Simulation summary

AuGaS2 in R3m, sheet, 1 layer by PBE+D3(BJ) → ⟨dNN⟩ 2.368 angstrom, distance between the outermost atomic planes 3.306 angstrom, lattice parameter a 4.054 angstrom
tetragonal Zr₂HCl in No. 115 by PBE → lattice parameter a 3.212 angstrom, unit-cell parameter c 6.641 angstrom
tetragonal RuO₂ in No. 136, chlorine replacing oxygen (Cl_O), sublattice concentration 1/16 by r2SCAN → near-Fermi-level density of states (DOS, window half-width ≈ 0.4 eV) 0.589 states/eV per atom
tetragonal Cd₂ZnS₂Se(100) surface in No. 119, t_film = 4.1 Å by PBEsol → surface energy 0.3 J m-2
rhombohedral Li₄Cu₂AgAl(112̄0) surface in No. 166, t_film = 8.5 Å by PBEsol → calculated bandgap 0.0 eV
triclinic Sc₈AlGaN₁₀ in No. 2 by PBE → theoretical density 4.462 g/cm3, ⟨dNN⟩ 2.198 angstrom, lattice parameter a 5.449 angstrom, lattice constant b 6.306 angstrom, unit-cell parameter c 7.087 angstrom, Al–neighbour distance averaged over the 6 closest atoms 2.160 angstrom
tetragonal HfZrGe₂O₈ in No. 82, bismuth replacing germanium (Bi_Ge) (site 2 of 2), sublattice concentration 1/4 by PBE → total spin magnetic moment of the cell 0.957 μB, maximum site-projected spin moment 0.174 μB
rock-salt TiN(110) surface in No. 225, t_film = 7.4 Å by WC (remark: doubtful: it includes the strain energy of another functional's geometry) → surface energy 3.2 J m-2
rock-salt NbC(001) surface, t_film = 13.5 Å by PBE → ⟨dNN⟩ 2.183 angstrom, slab thickness between the outermost nuclei 11.30 angstrom, closest atom–atom distance 2.075 angstrom
orthorhombic MnPBr(100) surface in No. 29, t_film = 11.7 Å by LDA (remark: not the ground state) → near-Fermi-level density of states (DOS, window half-width ≈ 0.2 eV) 0.475 states/eV per atom, spin polarization P close to the Fermi level -57.07 %, maximum site-projected spin moment 3.984 μB
orthorhombic SiGe in No. 51, arsenic replacing germanium (As_Ge) (next to 2 Ge and 2 Si), sublattice concentration 1/16 by PET-MAD-S 1.6 (machine-learned potential) → substitution energy E_sub 0.3 eV
perovskite KMgF₃, cesium replacing potassium (Cs_K), sublattice concentration 1/7 by PBE0@PBE → calculated largest spacing between adjacent energy levels near the Fermi level 10.35 eV, calculated electronic gap between occupied and empty levels 10.35 eV
TaNb2Al9 in Immm, (001) surface, 11.5 Å film by r2SCAN → near-Fermi-level density of states (DOS, window half-width ≈ 0.2 eV) 0.391 states/eV per atom
VSe in P63/mmc, (11-20) surface, 5.5 Å film by PW91 (remark: not the ground state) → near-Fermi-level density of states (DOS, window half-width ≈ 0.4 eV) 0.703 states/eV per atom, spin polarization P close to the Fermi level 15.16 %, maximum site-projected spin moment 1.547 μB
orthorhombic Ti₂PtNiSi₂ in No. 31 by PBEsol → near-Fermi-level density of states (DOS, window half-width ≈ 0.4 eV) 0.476 states/eV per atom
omega-phase Zr by PBE → lattice parameter a 5.042 angstrom, unit-cell parameter c 3.148 angstrom [measured: a = 5.036, c = 3.109 Å (ω (hexagonal), metastable after pressure release)]